- Co5Ni3Si4 [Pm]: DFT (PBEsol) mean density of states in a window of roughly ±0.4 eV centred on E_F 0.831 states/eV per atom
- TiTaCu2Ge4 [P4mm], neutral Ta vacancy, 32-atom cell: AM05 mean density of states in a window of roughly ±0.4 eV centred on E_F 0.383 states/eV per atom
- Mg3ZnCd2S4Se2 [P1, triclinic]: DFT (PBEsol) photon energy at which the absorption coefficient reaches 10 μm⁻¹ 3.430 eV, reflectance at 589 nm 21.29 %, real refractive index (589 nm) 2.712, Im(ñ) at 589 nm 0.038, real refractive index (193 nm) 2.208, Im(ñ) at 193 nm 1.731
- cadmium diarsenide (CdAs2) [I4122, tetragonal], Cd-site Nb (NbCd), 1/8 substitution: DFT (LDA) (remark: doubtful: it includes the strain energy of another functional's geometry) ΔE_sub 1.67 eV
- In2AlNP2 [Imm2, orthorhombic]: hybrid DFT (HSE06) theoretical E_gap 0.72 eV
- Sc5CCl8 [C2/m]: DFT (r2SCAN) mean density of states in a window of roughly ±0.4 eV centred on E_F 0.338 states/eV per atom
- Y2CBrCl [P1]: HSE06+D3 mean interatomic distance between chlorine and its 3 nearest neighbouring atoms 2.743 Å
- SnGe2 [Imma], (001) surface, 12.0 Å film, hydrogen-capped: optB88-vdW E_vac − E_VBM 4.48 eV